| Crystal | Symmetry | Theory | Result | measured |
|---|---|---|---|---|
| UInI6 | R-3, rhombohedral | HSE | theoretical E_g^dir 1.09 eV | - |
| ZnTiN2 | Pna21 | HSE | theoretical E_g^dir 3.97 eV; theoretical band gap with SOC 3.53 eV | - |
| AlYSr2S5 | Cmc21, orthorhombic | HSE | theoretical E_g^dir 3.30 eV; theoretical band gap with SOC 3.11 eV | - |
| C6H2Cl4 | P21/c, monoclinic | HSE | theoretical E_g^dir 4.70 eV; theoretical band gap with SOC 4.49 eV | - |
| Pu2O2Te | I4/mmm, tetragonal | HSE | theoretical E_g^dir 1.85 eV | - |
| InTl2SbBr6 | R3, rhombohedral | HSE | theoretical E_g^dir 2.46 eV; theoretical band gap with SOC 2.09 eV; theoretical minimum vertical band gap in the presence of SOC 2.13 eV | - |
| ZnAg2K3F9 | C2/m, monoclinic | HSE | theoretical E_g^dir 0.19 eV | - |
| Hg3SiS2F6 | P-3m1, trigonal | GW (G0W0 from r²SCAN) | theoretical E_g^dir 5.52 eV; Z factor at the valence band edge 0.78; quasiparticle weight at the conduction band minimum 0.81; theoretical band gap with SOC 5.17 eV; theoretical minimum vertical band gap in the presence of SOC 5.53 eV | - |
| SnCdHgSe4 | I-4, tetragonal | HSE | theoretical E_g^dir 1.28 eV; theoretical band gap with SOC 1.14 eV; theoretical minimum vertical band gap in the presence of SOC 1.14 eV | - |
| Bi2GeO5 | Cmc21, orthorhombic | GW (G0W0 from r²SCAN) | theoretical E_g^dir 4.26 eV; Z factor at the valence band edge 0.77; quasiparticle weight at the conduction band minimum 0.83; theoretical band gap with SOC 3.89 eV; theoretical minimum vertical band gap in the presence of SOC 4.05 eV | Bi2GeO5 (orthorhombic, Cmc21): optical gap 3.35 eV (powder, nanostructure, from absorption edge near 370 nm, nanosheet microflowers, UV-vis diffuse reflectance) |
| MoW3Se4S4 | P3m1, trigonal | HSE | theoretical E_g^dir 0.85 eV; theoretical band gap with SOC 0.61 eV; theoretical minimum vertical band gap in the presence of SOC 0.61 eV | - |
| Pt2Rb3O4 | Cmcm, orthorhombic | HSE | theoretical E_g^dir 1.17 eV | - |
| PtP2O6F2 | P-3 | HSE | theoretical E_g^dir 4.47 eV; theoretical band gap with SOC 4.41 eV; theoretical minimum vertical band gap in the presence of SOC 4.45 eV | - |
| Ca6SbSe4 | Cmcm, orthorhombic | HSE | theoretical E_g^dir 0.31 eV | - |
| ZrCuNaTe3 | Pnma, orthorhombic | HSE | theoretical E_g^dir 0.52 eV; theoretical band gap with SOC 0.31 eV; theoretical minimum vertical band gap in the presence of SOC 0.31 eV | - |
| K6MgH8 | Fm-3m | HSE | theoretical E_g^dir 3.70 eV; theoretical band gap with SOC 3.35 eV | - |
| SnGaBiO5 | C2/c, monoclinic | HSE | theoretical E_g^dir 3.16 eV; theoretical band gap with SOC 2.74 eV; theoretical minimum vertical band gap in the presence of SOC 2.74 eV | - |
| Rb3NaIrO6 | R-3c | HSE | theoretical E_g^dir 1.33 eV | - |
| ZnP4 | P41212 | HSE | theoretical E_g^dir 1.59 eV; theoretical band gap with SOC 1.55 eV | - |
| CuBaSbSe3 | Pbam, orthorhombic | HSE | theoretical E_g^dir 1.60 eV; theoretical band gap with SOC 1.54 eV; theoretical minimum vertical band gap in the presence of SOC 1.54 eV | - |
| RuPtCa2O6 | C2/m, monoclinic | HSE | theoretical E_g^dir 1.33 eV | - |
| BaAuH2 | P21/c | HSE | theoretical E_g^dir 2.27 eV; theoretical band gap with SOC 1.70 eV; theoretical minimum vertical band gap in the presence of SOC 2.21 eV | - |
| PtRbF6 | P-1, triclinic | HSE | theoretical E_g^dir 1.59 eV | - |
| HfZnCs2S4 | Fddd, orthorhombic | HSE | theoretical E_g^dir 4.24 eV; theoretical band gap with SOC 4.24 eV; theoretical minimum vertical band gap in the presence of SOC 4.24 eV | - |